Simulation summary

With PBE+D3(BJ), we obtain for monoclinic TaSnSe4 (P2/m) (remark: without LO-TO splitting) a highest zone-center phonon frequency of 219 cm-1.
Calculations on rhombohedral SnSb2Se2Te2 (R3m) with rVV10 (remark: without LO-TO splitting) yield a highest zone-center phonon frequency of 170 cm-1.
With DFT-PBE, we obtain for SnGe2N4 (P21/m) (remark: without LO-TO splitting) a highest zone-center phonon frequency of 869 cm-1.
Calculations on orthorhombic TiSnS4 (Imma) with PET-OMat-S+D3(BJ) (machine-learned potential) (remark: without LO-TO splitting) yield a highest zone-center phonon frequency of 356 cm-1.
With MACE-MPA-0 (machine-learned potential), we obtain for monoclinic FeCo3 (C2/c) (remark: without LO-TO splitting) a highest zone-center phonon frequency of 231 cm-1.
With DFT-PBE, we obtain for tetragonal Sc4InN5 (I4/m) (remark: without LO-TO splitting) a highest zone-center phonon frequency of 534 cm-1.
Calculations on trigonal In2CS (P3m1) with DFT-PBEsol (remark: without LO-TO splitting) yield a highest zone-center phonon frequency of 533 cm-1.
With MACE-MPA-0 (machine-learned potential), we obtain for monoclinic Ti3CN2 (P2_1/m) (remark: without LO-TO splitting) a highest zone-center phonon frequency of 646 cm-1.
With MACE-MPA-0 (machine-learned potential), we obtain for CeNi2GaAs (I4mm) (remark: without LO-TO splitting) a highest zone-center phonon frequency of 218 cm-1.
Calculations on rhombohedral Al5P3As2 (R3m) with DFT-PBEsol (remark: without LO-TO splitting) yield a highest zone-center phonon frequency of 459 cm-1.
With MACE-MPA-0 (machine-learned potential), we obtain for rhombohedral CdCrTe2 (R3m) (remark: without LO-TO splitting) a highest zone-center phonon frequency of 179 cm-1.
Calculations on tetragonal Sr2HfTiO6 (I4/m) with DFT-PBEsol (remark: without LO-TO splitting) yield a highest zone-center phonon frequency of 820 cm-1.
Calculations on orthorhombic CrCoCu (Imm2) with MACE-MPA-0 (machine-learned potential) (remark: doubtful: it relaxed to a cell whose proportions differ from the given one's by over 8%; without LO-TO splitting) yield a highest zone-center phonon frequency of 236 cm-1.
With PET-OMat-S (machine-learned potential), we obtain for hexagonal MoRuN2 (P6_3/mmc) (remark: without LO-TO splitting) a highest zone-center phonon frequency of 554 cm-1.
With DFT-PBEsol, we obtain for tetragonal Ta2Nb3CN4 (I4/mmm) (remark: without LO-TO splitting) a highest zone-center phonon frequency of 705 cm-1.
With PET-OMAD-S+D3(BJ) (machine-learned potential), we obtain for rhombohedral CdZn4Se3Te2 (R3m) (remark: without LO-TO splitting) a highest zone-center phonon frequency of 241 cm-1.
Calculations on Zn3Si2GeN6 (P31m) with DFT-PBE (remark: without LO-TO splitting) yield a highest zone-center phonon frequency of 951 cm-1.
With DFT-PBE, we obtain for monoclinic NbW2Si6 (C2/m) (remark: without LO-TO splitting) a highest zone-center phonon frequency of 398 cm-1.
Calculations on orthorhombic PdNiAg2 (Pmmm) with DFT-PBE (remark: without LO-TO splitting) yield a highest zone-center phonon frequency of 199 cm-1.
With PET-MAD-S 1.6 (machine-learned potential), we obtain for TiPtGe2 (Pmn21) (remark: without LO-TO splitting) a highest zone-center phonon frequency of 297 cm-1.
Calculations on cubic Cu4OS (P-43m) with PBE+U (remark: without LO-TO splitting) yield a highest zone-center phonon frequency of 554 cm-1.
With PET-OMat-S (machine-learned potential), we obtain for HfTiNbN3 (I4mm) (remark: without LO-TO splitting) a highest zone-center phonon frequency of 629 cm-1.
Calculations on monoclinic BiSb3Se3Te3 (Pm) with PET-MAD-S 1.6+D3(BJ) (machine-learned potential) (remark: without LO-TO splitting) yield a highest zone-center phonon frequency of 184 cm-1.
With PET-OMat-S (machine-learned potential), we obtain for tetragonal IrPd2NiGe2 (P-4m2) (remark: without LO-TO splitting) a highest zone-center phonon frequency of 270 cm-1.